Computed values

Sc2Ir5P2 (space group P4/mmm), Ag_Ir center (14-fold site), substitution level 1/20 by SevenNet-0 (machine-learned potential) -> energy of substitution 0.1 eV
D024 TiPt3, W_Ti center (site 1 of 2), substitution level 1/8 by MS-PBEl (remark: doubtful: it includes the strain energy of another functional's geometry) -> energy of substitution 2.9 eV
In2CuAu3Sn3 (space group P3m1), Mg substituting for In (4-fold site), 1 in 8 by MACE-MPA-0 (machine-learned potential) -> energy of substitution -0.7 eV
Ir5Ge7 (space group I4mm), Ru_Ir center (5-fold site), substitution level 1/15 by HSE06 -> energy of substitution 0.3 eV
Hf3Si2 (space group P4/mbm), Bi_Si center, substitution level 1/12 by r2SCAN -> energy of substitution 2.5 eV
PbSnS2 (space group P-1), Sb substituting for Sn, 1 in 8 by r2SCAN (remark: doubtful: the cells may differ in a second way, such as a distortion that only some of them made, so their differences needn't come from the stated change) -> energy of substitution 0.8 eV
SrCu4As2 (space group P42/mnm), Mg substituting for Cu, 1 in 16 by r2SCAN -> energy of substitution -0.6 eV
W2As3 (space group C2/m), Ir substituting for W (8-fold site), 1 in 12 by PBEsol -> energy of substitution 0.2 eV
Pd2Ge (space group P31m), In_Ge center (site 1 of 2), substitution level 1/9 by HSE06 (remark: doubtful: it includes the strain energy of another functional's geometry) -> energy of substitution 0.9 eV
ordered Si0.5Sn0.5 (space group I-4), Co_Si center (next to 4 Si), substitution level 1/15 by r2SCAN+rVV10 (remark: doubtful: it includes the strain energy of another functional's geometry) -> energy of substitution 1.5 eV
La4CuO7 (space group C2/m), Hf_La center (8-fold site), substitution level 1/12 by vdW-DF-C09 (remark: doubtful: it includes the strain energy of another functional's geometry) -> energy of substitution 0.1 eV
AgCuHgSiSe4 (space group I-4), In_Hg center, substitution level 1/4 by vdW-DF2 (remark: doubtful: it includes the strain energy of another functional's geometry) -> energy of substitution -0.9 eV